First-principles data

| crystal | space group | method | isotropic aggregate VP [km s⁻¹] | aggregate shear-wave velocity VS [km s⁻¹] | θD from the mean sound velocity [K] |
|---|---|---|---|---|---|
| orthorhombic Al₂ZnMgSr | Imm2 | PBEsol | 5.293 | 3.150 | 369.3 |
| monoclinic ZnCd₂SeTeS | Cc | PBEsol | 3.796 | 1.839 | 206.1 |
| orthorhombic In₂AlCo₃Ir₃Sc₃ | Imm2 | PBEsol | 5.181 | 2.789 | 376.6 |
| cubic RhAgSrH₆ | F4̄3m | PET-OMAD-S (machine-learned potential) | 3.845 | 1.920 | 296.9 |
| cubic NbAu₃Te₄ | P4̄3m | PET-MAD-S 1.6 (machine-learned potential) | 2.584 | 1.361 | 145.1 |
| triclinic ordered CuAl₀.₅Ga₀.₅S₀.₅Te₁.₅ | P1 | PBEsol | 4.292 | 2.267 | 260.1 |
| RuAgZn2 | Fm-3m | PET-MAD-S 1.6 (machine-learned potential) | 4.622 | 2.287 | 316.2 |
| Ba2ScBiO6 | Fm-3m | MACE-MPA-0 (machine-learned potential) | 5.628 | 3.300 | 438.8 |
| orthorhombic GaTaZr | Imma | PBEsol | 4.938 | 2.761 | 347.1 |
| orthorhombic Ru₂YLaGe₂Si₄ | Amm2 | PBEsol | 5.561 | 2.966 | 378.0 |
| triclinic BeMgGe₂AsP₃ | P1 | r²SCAN | 6.221 | 3.586 | 434.5 |
| orthorhombic ScY₃As₃S | Amm2 | PBEsol | 5.568 | 3.310 | 389.1 |
| orthorhombic RuCoMn₂Y₂Ge₄ | C222 | PBEsol | 5.399 | 2.939 | 384.9 |
| monoclinic LuY₂La₃Se₃S₃ | Cm | PBEsol | 4.691 | 2.537 | 294.8 |
| tetragonal VTiC₂ | P4/mmm | r²SCAN | 10.33 | 6.302 | 978.0 |
| monoclinic ordered HfTa₁.₅Nb₀.₅C₂ | C2 | PBEsol | 5.697 | 3.325 | 461.2 |